Calculated properties

crystal, case, method, remark, Ns↑ − Ns↓ in the atom's PAW sphere [electrons], p-projected spin density integrated over the atomic PAW sphere [electrons]
a-InGaZnO₄, "O atom (neighbours Ga at 1.88 Å (which has 3 O), Zn at 2.00 Å (4 O), Zn at 2.07 Å (4 O), In at 2.29 Å (6 O); 2.72 Å from the defect) at an O vacancy (charge +1; the missing O was bonded to 1 In, 1 Ga and 2 Zn; nearest metals Ga at 1.9 Å, Zn at 2.3 Å, In at 2.4 Å, Zn at 2.4 Å and In at 3.6 Å)", r2SCAN, a learned potential made the glass; it may ionize in a larger cell; this form is never the stable one in HSE06, 0.010, 0.057